Relaxed structures from a DFT study of the aqueous equilibrium [Bi(C4H4O6)(H2O)5]⁺ ⇌ [Bi(C4H3O6)(H2O)3] + 2 H2O + H⁺; ligand, in any protonation state: L-tartrate

They can include metastable forms and fragments. Learned potentials proposed many of the starting structures.

A dissolved species (1 Bi, 4 C, 15 H and 12 O atoms, singlet), relaxed in B3LYP-D4 in a continuum of water:
32
pbc="F F F"
Bi 1.079 -0.011 -0.158
O 0.221 2.162 0.188
C -0.865 2.233 0.872
O -1.504 3.282 1.055
C -1.374 0.908 1.478
O -0.421 -0.108 1.41
C -2.707 0.486 0.811
O -2.639 0.509 -0.615
C -3.039 -0.95 1.274
O -3.394 -1.121 2.459
O -2.898 -1.852 0.391
H -1.613 1.127 2.535
H -3.503 1.17 1.143
O -0.391 0.58 -2.101
O 2.273 -1.517 -2.29
O 2.69 1.673 -1.614
O 2.634 0.978 1.631
O 2.014 -1.965 1.294
O -0.301 -2.152 -0.659
H -2.792 -0.426 -0.872
H -0.492 -0.178 -2.7
H -1.266 0.669 -1.64
H 2.416 -2.434 -2.006
H 3.166 -1.174 -2.452
H 2.417 2.585 -1.423
H 2.489 1.554 -2.556
H 3.573 0.87 1.404
H 2.494 1.939 1.673
H 1.43 -2.728 1.149
H 1.926 -1.761 2.24
H -0.402 -2.316 -1.609
H -1.219 -2.033 -0.312

A dissolved species (1 Bi, 4 C, 11 H and 10 O atoms, singlet), relaxed in B3LYP-D4 in a continuum of water:
26
pbc="F F F"
Bi -0.236 1.098 -0.444
O -1.029 -3.125 -0.818
C -0.811 -1.943 -0.52
O -0.762 -0.981 -1.378
C -0.53 -1.538 0.942
O -0.857 -0.197 1.176
C 0.96 -1.805 1.308
O 1.184 -3.182 1.515
C 1.978 -1.248 0.295
O 1.792 -0.07 -0.18
O 2.953 -1.96 0.011
H -1.135 -2.19 1.593
H 1.129 -1.242 2.246
O 1.155 2.324 1.422
O -2.644 1.237 -1.432
O -1.75 2.701 1.001
O 0.674 1.054 -3.028
H 2.039 -3.382 1.088
H 2.075 2.017 1.365
H 1.201 3.285 1.29
H -2.8 2.065 -1.915
H -2.752 0.533 -2.093
H -2.67 2.391 0.985
H -1.486 2.656 1.935
H 1.587 1.38 -3.076
H 0.734 0.12 -3.288

A dissolved species (1 Bi, 4 C, 9 H and 9 O atoms, singlet), relaxed in B3LYP-D4 in a continuum of water:
23
pbc="F F F"
Bi -0.154 -1.036 -1.019
O 0.278 1.199 -1.307
C 0.771 1.785 -0.261
O 1.025 2.993 -0.211
C 0.991 0.872 0.962
O 1.192 -0.458 0.577
C -0.208 0.962 1.951
O -0.19 2.188 2.646
C -1.591 0.73 1.316
O -2.527 1.445 1.695
O -1.73 -0.221 0.455
H 1.874 1.248 1.503
H -0.06 0.117 2.651
O 2.081 -1.279 -2.264
O -2.102 -0.108 -2.651
O -0.16 -3.129 0.51
H -1.119 2.48 2.708
H 2.219 -2.17 -2.627
H 2.823 -1.135 -1.653
H -1.947 -0.386 -3.569
H -2.062 0.862 -2.678
H 0.103 -3.941 0.046
H 0.494 -3.018 1.221

A dissolved species (1 Bi, 4 C, 7 H and 8 O atoms, singlet), relaxed in B3LYP-D4 in a continuum of water:
20
pbc="F F F"
Bi -0.875 1.451 -0.646
O 1.38 1.639 -0.268
C 1.952 0.515 0.037
O 3.145 0.412 0.331
C 1.019 -0.715 0.05
O -0.086 -0.534 -0.795
C 0.534 -1.039 1.493
O 1.578 -1.603 2.253
C -0.092 0.151 2.243
O -0.904 0.926 1.605
O 0.182 0.288 3.441
H 1.606 -1.582 -0.292
H -0.286 -1.77 1.359
O -2.942 0.064 -0.953
O -0.321 1.366 -3.098
H 1.513 -1.21 3.143
H -2.725 -0.857 -1.178
H -3.518 0.38 -1.67
H -0.11 0.461 -3.384
H -1.05 1.658 -3.671

A dissolved species with 12 outer waters (1 Bi, 4 C, 35 H and 22 O atoms, singlet), relaxed in B3LYP-D4 in a continuum of water:
62
pbc="F F F"
Bi -0.45 0.317 0.584
O -1.505 -3.682 -0.681
C -1.22 -2.618 -0.099
O -0.996 -1.52 -0.722
C -1.065 -2.555 1.431
O -1.309 -1.261 1.891
C 0.366 -3.025 1.846
O 0.475 -4.428 1.77
C 1.475 -2.353 1.023
O 1.473 -1.083 0.909
O 2.333 -3.1 0.505
H -1.773 -3.271 1.881
H 0.49 -2.685 2.89
O 1.219 1.768 2.077
O -2.393 1.063 -0.907
O -1.983 1.617 2.292
O 0.863 0.744 -1.647
H 1.28 -4.609 1.247
H 2.152 1.76 1.731
H 0.828 2.65 1.88
H -2.201 2.023 -1.068
H -2.368 0.604 -1.789
H -2.905 1.46 1.969
H -1.892 1.096 3.13
H 1.835 0.783 -1.468
H 0.784 -0.023 -2.279
O 1.116 0.745 4.609
H 1.228 1.459 5.254
H 1.18 1.182 3.725
O -0.536 3.856 1.513
H -0.81 3.869 0.569
H -1.142 3.191 1.907
O 1.012 -1.34 -3.358
H 1.754 -1.772 -2.882
H 0.254 -1.965 -3.333
O 0.354 3.109 -2.9
H 0.549 2.217 -2.514
H 0.029 2.933 -3.797
O -2.361 -0.195 -3.329
H -2.035 -1.124 -3.325
H -1.766 0.271 -3.936
O 3.764 1.534 1.232
H 4.29 2.346 1.192
H 3.762 1.179 0.31
O 3.254 -2.093 -1.837
H 2.993 -2.492 -0.966
H 3.975 -2.644 -2.177
O -1.58 3.649 -1.105
H -2.177 4.356 -1.39
H -0.897 3.56 -1.823
O -1.498 -0.163 4.323
H -0.577 0.126 4.523
H -1.403 -0.737 3.52
O -1.362 -2.829 -3.314
H -1.606 -3.512 -3.956
H -1.459 -3.238 -2.417
O -4.327 1.012 1.026
H -3.78 0.999 0.205
H -4.974 1.721 0.891
O 3.572 0.556 -1.314
H 3.584 -0.415 -1.517
H 4.106 0.979 -2.003

A dissolved species with 12 outer waters (1 Bi, 4 C, 33 H and 21 O atoms, singlet), relaxed in B3LYP-D4 in a continuum of water:
59
pbc="F F F"
Bi 0.79 -1.313 0.803
O 1.191 0.882 0.115
C 1.654 1.667 1.028
O 1.796 2.888 0.865
C 1.961 1.007 2.381
O 2.172 -0.369 2.247
C 0.809 1.29 3.397
O 0.863 2.619 3.859
C -0.585 0.966 2.842
O -1.48 1.82 2.981
O -0.756 -0.171 2.278
H 2.861 1.492 2.793
H 0.984 0.585 4.23
O 2.746 -1.997 -0.429
O -0.961 -0.965 -1.149
O 1.197 -3.284 2.342
H -0.04 2.98 3.767
H 2.735 -1.615 -1.36
H 3.549 -1.639 0.037
H -0.645 -1.162 -2.065
H -1.314 -0.037 -1.143
H 0.499 -3.921 2.012
H 2.054 -3.709 2.174
O -0.021 -1.494 -3.664
H -0.453 -2.146 -4.236
H -0.17 -0.602 -4.085
O -3.595 1.486 1.258
H -2.898 1.652 1.94
H -4.25 2.192 1.372
O 1.648 1.561 -2.492
H 2.168 2.379 -2.497
H 1.412 1.403 -1.546
O -2.471 -2.922 0.137
H -2.857 -2.362 0.854
H -1.976 -2.274 -0.412
O -3.295 -1.216 2.147
H -2.375 -0.882 2.27
H -3.746 -0.426 1.792
O 4.574 -0.879 1.205
H 5.076 -1.501 1.753
H 3.747 -0.673 1.722
O -0.255 1.056 -4.463
H -1.152 1.347 -4.175
H 0.361 1.358 -3.758
O -2.003 1.532 -0.992
H -1.382 2.29 -0.858
H -2.619 1.549 -0.221
O 2.601 -1.023 -2.887
H 2.425 -0.059 -2.788
H 1.743 -1.364 -3.229
O -0.328 3.7 -0.735
H 0.471 3.471 -0.205
H -0.763 4.408 -0.237
O -0.845 -4.712 1.385
H -0.607 -5.381 0.725
H -1.422 -4.061 0.9
O -2.784 1.792 -3.579
H -3.429 1.101 -3.796
H -2.611 1.689 -2.609

A dissolved species with 12 outer waters (1 Bi, 4 C, 37 H and 23 O atoms, singlet), relaxed in B3LYP-D4 in a continuum of water:
65
pbc="F F F"
Bi -0.006 0.651 0.393
O -2.955 -0.247 3.457
C -2.094 0.22 2.688
O -1.647 -0.415 1.668
C -1.453 1.594 2.942
O -0.971 2.137 1.755
C -0.298 1.462 3.986
O -0.798 1.221 5.282
C 0.715 0.385 3.582
O 1.211 0.431 2.405
O 1.011 -0.489 4.422
H -2.214 2.253 3.397
H 0.232 2.43 3.955
O 0.927 2.972 -0.46
O -1.866 1.773 -1.215
O 0.617 -1.92 0.533
O -1.782 -0.916 -1.312
O 2.641 0.671 -0.051
H -0.349 0.417 5.607
H 0.415 3.7 -0.008
H 1.851 3.046 -0.173
H -2.194 0.877 -1.442
H -1.321 2.065 -1.984
H 1.193 -2.138 -0.239
H 1.134 -2.148 1.341
H -1.969 -1.713 -0.767
H -1.226 -1.241 -2.063
H 3.114 -0.028 0.461
H 2.843 0.465 -0.993
O -0.723 4.604 0.892
H -0.868 3.743 1.375
H -1.518 4.661 0.318
O 4.022 -1.324 1.278
H 4.724 -0.968 1.844
H 3.395 -1.767 1.896
O 0.005 2.674 -2.995
H -0.123 3.505 -3.477
H 0.494 2.907 -2.168
O 3.178 -0.113 -2.634
H 2.49 0.167 -3.303
H 4.042 0.002 -3.056
O 2.043 -2.426 -1.748
H 2.598 -1.668 -2.057
H 2.592 -3.219 -1.838
O -3.067 4.198 -0.614
H -2.757 3.296 -0.858
H -3.224 4.645 -1.459
O 1.142 0.493 -4.263
H 0.713 1.276 -3.848
H 0.594 -0.283 -3.996
O -0.139 -1.756 -3.311
H -0.476 -2.448 -3.927
H 0.616 -2.155 -2.822
O 2.06 -2.468 2.833
H 1.729 -1.823 3.508
H 2.095 -3.333 3.266
O -3.38 -2.877 2.635
H -4.329 -2.992 2.477
H -3.283 -1.939 2.933
O -1.847 -3.227 0.283
H -2.374 -3.088 1.102
H -0.954 -2.87 0.485
O -1.106 -3.674 -5.053
H -1.089 -3.377 -5.977
H -2.037 -3.89 -4.886
